RPBE gives F at the Σ5 (310)[001] symmetric tilt grain boundary in bcc W (one solute atom per 0.79 nm²) (remark: the same calculation in r2SCAN missed its lab check) a segregation energy at the most stable site, relative to a substitutional site in bulk W (negative = favorable segregation) of -2.57 eV.
RPBE gives F at the coherent interface of W(001) with TiN(001) (one solute atom per 0.80 nm², matched at 1:1 surface cells, rotated by 0°, TiN strained by 5.9% and 5.9%) (remark: not checked against measurements; an idealized interface, with no sites tried inside the TiN; a lower, rearranged form isn't counted) a segregation energy at the most stable site, relative to a substitutional site in bulk W (negative = favorable segregation) of -1.83 eV.